DFT results

- stishovite (SiO2), (001) facet, 4.0 Å thick film: DFT (PBE) conduction band minimum below the vacuum level 5.06 eV [experiment: SiO2 (phase not stated): electron affinity = 0.9 eV]
- GaAl2As3(11-20) surface (P3m1), 10.0 Å thick film: r²SCAN+D4 conduction band minimum below the vacuum level 4.43 eV